{"compound": "amorphous GaZnO_x (Ga/Zn = 5/1)", "system": "O vacancy (charge +1; the missing O was bonded to 2 Ga and 1 Zn; nearest metals Ga at 1.9 Å, Ga at 1.9 Å, Zn at 2.6 Å, Ga at 3.1 Å and Ga at 3.3 Å)", "method": "hybrid DFT (HSE06)", "remark": "not checked against measurements; a learned potential made the glass", "energy above the average of the two neighbouring charge states (positive values indicate a form that is never stable) [eV]": 0.98}
{"compound": "a-In–Ga–Zn–O with cation ratio In:Ga:Zn = 2:1:1", "system": "O vacancy holding two H (charge +1; as two H on metals; the missing O was bonded to 1 In, 1 Ga and 2 Zn; nearest metals In at 1.8 Å, Zn at 2.2 Å, Zn at 2.2 Å, Ga at 2.3 Å and Zn at 3.5 Å)", "method": "hybrid DFT (HSE06)", "remark": "not checked against measurements; a learned potential made the glass; the structure isn't a minimum in HSE06", "energy above the average of the two neighbouring charge states (positive values indicate a form that is never stable) [eV]": 2.32}
{"compound": "a-InGaZnO₄ cooled at a rate of 270 × 10¹² K/s", "system": "O vacancy holding one H (charge 0; as H on metal; the missing O was bonded to 2 In and 1 Ga; nearest metals In at 2.0 Å, Zn at 2.2 Å, Zn at 2.6 Å, Zn at 2.7 Å and Ga at 2.9 Å)", "method": "hybrid DFT (HSE06)", "remark": "not checked against measurements; a learned potential made the glass; it may ionize in a larger cell", "energy above the average of the two neighbouring charge states (positive values indicate a form that is never stable) [eV]": -0.04}
{"compound": "amorphous In-Ga-Zn oxide (In:Ga:Zn = 1:3:6)", "system": "O vacancy holding one H (charge 0; as H on metal; the missing O was bonded to 2 Ga and 1 Zn; nearest metals Ga at 1.8 Å, Zn at 2.0 Å, Ga at 2.4 Å, Zn at 2.5 Å and Zn at 3.1 Å)", "method": "hybrid DFT (HSE06)", "remark": "not checked against measurements; a learned potential made the glass; it may ionize in a larger cell", "energy above the average of the two neighbouring charge states (positive values indicate a form that is never stable) [eV]": 0.70}
{"compound": "a-Ga₂O₃", "system": "O vacancy holding one H (charge 0; as H on metal; the missing O was bonded to 3 Ga; nearest metals Ga at 1.8 Å, Ga at 2.0 Å, Ga at 2.6 Å, Ga at 2.7 Å and Ga at 3.0 Å)", "method": "hybrid DFT (HSE06)", "remark": "not checked against measurements; a learned potential made the glass; it may ionize in a larger cell", "energy above the average of the two neighbouring charge states (positive values indicate a form that is never stable) [eV]": 0.71}
{"compound": "amorphous In-Ga oxide (In:Ga = 1:1)", "system": "O vacancy (charge +1; the missing O was bonded to 1 In and 2 Ga; nearest metals Ga at 1.7 Å, In at 1.9 Å, Ga at 2.5 Å, Ga at 3.3 Å and In at 3.4 Å)", "method": "hybrid DFT (HSE06)", "remark": "not checked against measurements; a learned potential made the glass", "energy above the average of the two neighbouring charge states (positive values indicate a form that is never stable) [eV]": 1.66}
{"compound": "a-In–Ga–Zn–O with cation ratio In:Ga:Zn = 2:3:1", "system": "O vacancy (charge +1; the missing O was bonded to 1 In and 2 Ga; nearest metals Ga at 1.8 Å, In at 2.1 Å, Ga at 2.6 Å, Ga at 3.4 Å and Ga at 3.7 Å)", "method": "hybrid DFT (HSE06)", "remark": "not checked against measurements; a learned potential made the glass", "energy above the average of the two neighbouring charge states (positive values indicate a form that is never stable) [eV]": 0.86}
{"compound": "a-In–Ga–Zn–O with cation ratio In:Ga:Zn = 2:1:2", "system": "O vacancy (charge +1; the missing O was bonded to 1 In, 1 Ga and 1 Zn; nearest metals In at 2.1 Å, Zn at 2.2 Å, Ga at 2.5 Å, Zn at 3.4 Å and Zn at 3.5 Å)", "method": "hybrid DFT (HSE06)", "remark": "not checked against measurements; a learned potential made the glass; it may ionize in a larger cell", "energy above the average of the two neighbouring charge states (positive values indicate a form that is never stable) [eV]": 1.03}
{"compound": "amorphous InGaO_x (In/Ga = 1/2)", "system": "O vacancy (charge +1; the missing O was bonded to 1 In and 3 Ga; nearest metals Ga at 2.1 Å, In at 2.1 Å, Ga at 2.2 Å, Ga at 2.4 Å and Ga at 3.2 Å)", "method": "hybrid DFT (HSE06)", "remark": "not checked against measurements; a learned potential made the glass; it may ionize in a larger cell", "energy above the average of the two neighbouring charge states (positive values indicate a form that is never stable) [eV]": 0.62}
{"compound": "amorphous GaZnO_x (Ga/Zn = 1/2)", "system": "O vacancy (charge +1; the missing O was bonded to 2 Ga and 1 Zn; nearest metals Ga at 1.7 Å, Ga at 1.7 Å, Zn at 2.2 Å, Zn at 2.7 Å and Zn at 3.6 Å)", "method": "hybrid DFT (HSE06)", "remark": "not checked against measurements; a learned potential made the glass", "energy above the average of the two neighbouring charge states (positive values indicate a form that is never stable) [eV]": 1.78}
{"compound": "a-In–Ga–Zn–O with cation ratio In:Ga:Zn = 4:2:3", "system": "O vacancy (charge +1; the missing O was bonded to 1 In, 1 Ga and 1 Zn; nearest metals Ga at 1.9 Å, Zn at 2.3 Å, In at 2.6 Å, Zn at 3.0 Å and In at 3.5 Å)", "method": "hybrid DFT (HSE06)", "remark": "not checked against measurements; a learned potential made the glass; it may ionize in a larger cell", "energy above the average of the two neighbouring charge states (positive values indicate a form that is never stable) [eV]": 0.24}
{"compound": "a-In–Ga–Zn–O with cation ratio In:Ga:Zn = 3:2:1", "system": "O vacancy holding two H (charge +1; as H2; the missing O was bonded to 2 In, 1 Ga and 1 Zn; nearest metals Ga at 2.0 Å, Zn at 2.6 Å, In at 2.8 Å, In at 3.1 Å and In at 3.6 Å)", "method": "hybrid DFT (HSE06)", "remark": "not checked against measurements; a learned potential made the glass; it may ionize in a larger cell", "energy above the average of the two neighbouring charge states (positive values indicate a form that is never stable) [eV]": 1.75}
{"compound": "a-In–Ga–Zn–O with cation ratio In:Ga:Zn = 1:4:1", "system": "O vacancy holding one H (charge 0; as H on metal; the missing O was bonded to 1 In and 3 Ga; nearest metals Ga at 1.8 Å, Ga at 2.0 Å, Ga at 2.4 Å, In at 2.5 Å and Ga at 3.3 Å)", "method": "hybrid DFT (HSE06)", "remark": "not checked against measurements; a learned potential made the glass", "energy above the average of the two neighbouring charge states (positive values indicate a form that is never stable) [eV]": 1.08}
{"compound": "amorphous In-Ga-Zn oxide (In:Ga:Zn = 10:1:1)", "system": "O vacancy holding one H (charge 0; as H on metal; the missing O was bonded to 3 In; nearest metals In at 2.1 Å, In at 2.1 Å, In at 3.1 Å, In at 3.7 Å and Ga at 3.7 Å)", "method": "hybrid DFT (HSE06)", "remark": "not checked against measurements; a learned potential made the glass; it may ionize in a larger cell", "energy above the average of the two neighbouring charge states (positive values indicate a form that is never stable) [eV]": 0.39}
{"compound": "amorphous In-Ga-Zn oxide (In:Ga:Zn = 5:1:6)", "system": "O vacancy (charge +1; the missing O was bonded to 1 In, 1 Ga and 2 Zn; nearest metals Ga at 1.9 Å, In at 2.0 Å, Zn at 2.0 Å, Zn at 2.8 Å and Zn at 2.9 Å)", "method": "hybrid DFT (HSE06)", "remark": "not checked against measurements; a learned potential made the glass; it may ionize in a larger cell", "energy above the average of the two neighbouring charge states (positive values indicate a form that is never stable) [eV]": 0.05}
{"compound": "amorphous InZnO_x (In/Zn = 2/1)", "system": "O vacancy holding two H (charge +1; as two H on metals; the missing O was bonded to 3 In and 1 Zn; nearest metals In at 2.2 Å, In at 2.2 Å, In at 2.5 Å, Zn at 2.6 Å and In at 3.3 Å)", "method": "hybrid DFT (HSE06)", "remark": "not checked against measurements; a learned potential made the glass; the structure isn't a minimum in HSE06", "energy above the average of the two neighbouring charge states (positive values indicate a form that is never stable) [eV]": 2.31}